Simulation summary

r2SCAN+rVV10 gives CaPuTe2 (space group #164) a volume of 31.7 Å³ per atom.